Calculated properties

PBEsol predicts that Mg2Pb3S3Se2 (space group R-3m) has a hole effective mass (harmonic mean over directions) of 0.230 m0, an isotropic shear modulus μ (Hill approximation) of 31.65 GPa, an E_Hill of 81.30 GPa, a c11 of 97.09 GPa and a c12 of 40.53 GPa.